First-principles data

## tetragonal copper dialuminide (I4/mcm), free-standing 0.99 nm thick (110) film, 9-layer slab, Al-terminated on both sides, outermost Al–Al interlayer spacing 1.35 Å before relaxation, ordered Cl adlayer on the top surface at 4.9 atoms/nm², transport along [001] at 300 K
r²SCAN results
remark: not checked against measurements
ballistic conductance per width: 7.16 G₀/nm
ballistic conductance per cross-sectional area: 0.561 ×10¹⁵ S/m²
ratio to the bulk's ballistic conductance per area: 0.503
ratio to the bulk's conductivity (at the same constant relaxation time): 0.306
ratio to the clean film's ballistic conductance (along the same crystal direction): 0.615

## cubic nickel (Fm-3m), free-standing 0.8 nm thick (111) film, number of atomic layers: 4, T: 300 K, transport axis: [10-1]
r2SCAN on rescaled PBEsol geometries results
remark: not checked against measurements
ballistic conductance per width: 16.2 G₀/nm
ballistic conductance per cross-sectional area: 1.56 ×10¹⁵ S/m²
ratio to the bulk's ballistic conductance per area: 0.918
ratio to the bulk's conductivity (at the same constant relaxation time): 0.969
share of the ballistic conductance in the majority spin channel: 37 %

## tetragonal niobium monophosphide (I41md), free-standing 1.09 nm thick (112) film, 10-atomic-layer slab with inequivalent surfaces, ordered Cl overlayer adsorbed on the Nb-terminated top at a coverage of 3.4 atoms nm⁻², current in the [1-10] direction at 300 K
RPBE on rescaled r2SCAN geometries results
remark: not checked against measurements; functionals differ widely on its moments
ballistic conductance per width: 2.82 G₀/nm
ballistic conductance per cross-sectional area: 0.199 ×10¹⁵ S/m²
ratio to the bulk's ballistic conductance per area: 2.91
ratio to the bulk's conductivity (at the same constant relaxation time): 1.06
share of the ballistic conductance in the majority spin channel: 59 %
ratio to the clean film's ballistic conductance (along the same crystal direction): 0.798

## cubic tantalum(IV) carbide (Fm-3m), free-standing 0.45 nm thick (100) film, number of atomic layers: 2, T: 300 K, transport axis: [011]
PBEsol on rescaled r2SCAN geometries results
remark: not checked against measurements
ballistic conductance per width (Fermi level shifted by -0.2 eV): 5.84 G₀/nm
ballistic conductance per width (Fermi level shifted by -0.1 eV): 5.93 G₀/nm
ballistic conductance per width (Fermi level shifted by +0.1 eV): 6.52 G₀/nm
ballistic conductance per width (Fermi level shifted by +0.2 eV): 6.66 G₀/nm